## Ac4SbS3 (R-3m)
r²SCAN results
cell volume per atom: 31.0 A^3/atom

## CoFeO2(OH)2 (C2/m, no. 12)
r²SCAN+rVV10 results
cell volume per atom: 8.3 A^3/atom

## Rb3ReO5 (P21)
r²SCAN0 results
cell volume per atom: 21.6 A^3/atom

## Tl2Ca2Pb2Mg3Ge4S16 (I-42d, no. 122)
HSE06 results
cell volume per atom: 24.2 A^3/atom